Al2RbCsAs2O7 (#44) by LAK (remark: doubtful: it includes the strain energy of another functional's geometry) → energy of mixing from Cs2Al2As2O7 and Rb2Al2As2O7 in the Imm2 structure 0.211 meV/atom